DFT results

When Be and Hf co-doped wurtzite GaN (4.17% and 4.17% of cation sites, respectively) (unstressed, disorder represented by a single Ga$_{44}$Be$_2$Hf$_2$N$_{48}$ quasirandom cell) is calculated with r²SCAN+rVV10, the (Z*$_{11}$ + Z*$_{22}$)/2 of N, mean, with axis 3 along c is -2.64 e and the mean Z*$_{zz}$ of N (z ∥ c) is -2.79 e.